N2O3 (#19) | r²SCAN+rVV10 | formation energy: -0.05 eV/atom